We ran r2SCAN on ordered LaZn0.5Hg0.5HfAs3 (space group Pm) (remark: doubtful: the cell and its end members may not have kept one structure) and found that its ΔH_mix relative to LaZnHfAs3 (P21/m) and LaHgHfAs3 (P21/m) is 4.503 meV/atom.